Computed values

Formula, Case, Theory, Remark, Result
amorphous InGaZnO4, "O atom (of a hydroxyl; neighbours Zn at 2.00 Å (which has 4 O), Zn at 2.03 Å (4 O), Zn at 2.04 Å (4 O); H at 0.978 Å; 0.98 Å from the defect) at interstitial H (charge +1; as a hydroxyl; nearest metals Zn at 2.3 Å, Zn at 2.6 Å, Zn at 2.6 Å, Zn at 2.7 Å and Ga at 2.8 Å)", LAK ΔSCF on r2SCAN geometries, "a learned potential made the glass; without the cell's charged background, about 0.2 eV higher per unit of positive charge", O 1s binding energy relative to the average for oxygen in the defect-free film 1.04 eV
(101) surface of α-cristobalite SiO2 with a single-silanol density of 4.9 nm⁻², "O atom (in Cl3H2HfO3Zr; bonded to H and Zr; accepting an H bond from O) of the adsorbed product of the step Zr-O-H* + HfCl4 → Zr-O-HfCl3* + HCl (earlier: ZrCl4 binds at O-H and loses Cl as HCl, then H2O replaces the grafted group's Cl with OH, releasing HCl (three times)), adsorbed at a surface density of 0.61 × 10¹⁴ per cm²", HSE06 ΔSCF on r2SCAN+rVV10 geometries, not checked against measurements; the product may have lower forms, O 1s binding energy shift relative to O bonded to 2 H in gas-phase H2O -1.81 eV